| crystal | space group | case | functional | remark | result |
|---|---|---|---|---|---|
| Bi2O2BrI | P4mm | - | PBEsol+D3(BJ) | doubtful: it relaxed to a cell whose proportions differ from the given one's by over 8% | lowest optical phonon at the zone centre (negative if imaginary) 69.28 cm⁻¹ |
| AlB₇N₈ | P3m1 | - | GGA-PBEsol | - | lowest optical phonon at the zone centre (negative if imaginary) 127.5 cm⁻¹; mean lattice thermal conductivity at 300 K 265.2 W/(m K); lattice thermal conductivity across the c axis at 300 K 342.1 W/(m K); lattice thermal conductivity along the c axis at 300 K 111.5 W/(m K); mean lattice thermal conductivity at 300 K with a single isotope of each element 352.3 W/(m K) |
| scheelite-type yttrium vanadate | - | - | r2SCAN meta-GGA | - | lowest optical phonon at the zone centre (negative if imaginary) 151.9 cm⁻¹ |
| HfAuCu₄ | F4̄3m | pressure: 8 GPa | PET-OMat-S (machine-learned potential) | - | lowest optical phonon at the zone centre (negative if imaginary) 108.3 cm⁻¹ |